{"compound": "Sr2ZnO3", "space_group": "Imm2", "system": "on the lattice of Sr2CdO3", "method": "HSE06 hybrid DFT", "mean nearest-neighbour (NN) spacing [Å]": 2.214, "average distance from the Zn site to its 6 nearest neighbors [Å]": 2.502}
{"compound": "BaMgS₂O₈", "space_group": "R3̄, rhombohedral", "system": "+2.4% biaxial (101̄0) strain at constant perpendicular cell length", "method": "r2SCAN meta-GGA", "mean nearest-neighbour (NN) spacing [Å]": 1.648, "shortest Ba–X distance (X in the first shell) [Å]": 2.884, "first-shell Ba bond distance (max.) [Å]": 3.161}
{"compound": "CaPdTe", "space_group": "P6̄m2, hexagonal", "system": "at the lattice parameters of SrPdTe", "method": "DFT (PBEsol)", "mean nearest-neighbour (NN) spacing [Å]": 2.894, "average distance from the Ca site to its 12 nearest neighbors [Å]": 3.400}
{"compound": "ScTiInAl", "space_group": "I4/mmm, tetragonal", "system": "at the lattice parameters of ZrScInAl", "method": "r2SCAN meta-GGA", "mean nearest-neighbour (NN) spacing [Å]": 2.997, "average distance from the Ti site to its 12 nearest neighbors [Å]": 3.079}
{"compound": "K2ScSbTe3S", "space_group": "Pm", "system": "+2.4% uniaxial strain along [001], other dimensions held", "method": "r2SCAN meta-GGA", "mean nearest-neighbour (NN) spacing [Å]": 2.969, "shortest Sb–X distance (X in the first shell) [Å]": 2.897, "first-shell Sb bond distance (max.) [Å]": 3.256}
{"compound": "SrZnAs", "space_group": "C2/m", "system": "on the lattice of SrZnP", "method": "HSE06 hybrid DFT", "mean nearest-neighbour (NN) spacing [Å]": 2.708, "average distance from the As site to its 3 nearest neighbors [Å]": 2.606}
{"compound": "LaZrTaO₆", "space_group": "P3̄1c, trigonal", "system": "at the lattice parameters of LaTiTaO₆", "method": "r2SCAN meta-GGA", "mean nearest-neighbour (NN) spacing [Å]": 2.023, "average distance from the Zr site to its 6 nearest neighbors [Å]": 2.054}
{"compound": "GeP", "space_group": "P-3m1", "system": "on the lattice of SiP", "method": "rev-vdW-DF2", "mean nearest-neighbour (NN) spacing [Å]": 2.328, "average distance from the Ge site to its 4 nearest neighbors [Å]": 2.365}
{"compound": "HfNbSe₂Te₂", "space_group": "P3̄m1, trigonal", "system": "at the lattice parameters of HfTiSe₂Te₂", "method": "r2SCAN+D3(BJ)", "mean nearest-neighbour (NN) spacing [Å]": 2.745, "average distance from the Nb site to its 6 nearest neighbors [Å]": 2.650}
{"compound": "FeSi", "space_group": "P6/mmm, hexagonal", "system": "at the lattice parameters of FeGe", "method": "r2SCAN meta-GGA", "mean nearest-neighbour (NN) spacing [Å]": 2.502, "average distance from the Si site to its 6 nearest neighbors [Å]": 2.509}
{"compound": "NaGaAs", "space_group": "C2/m", "system": "+3.38% shear strain between [001] and [010]", "method": "HSE06 hybrid DFT", "mean nearest-neighbour (NN) spacing [Å]": 2.659, "shortest Ga–X distance (X in the first shell) [Å]": 2.516, "first-shell Ga bond distance (max.) [Å]": 2.612}
{"compound": "RhCuTe₄", "space_group": "P2/m, monoclinic", "system": "+1.6% [100] uniaxial strain, lateral dimensions fixed", "method": "r2SCAN meta-GGA", "mean nearest-neighbour (NN) spacing [Å]": 2.622, "shortest Cu–X distance (X in the first shell) [Å]": 2.576, "first-shell Cu bond distance (max.) [Å]": 3.128}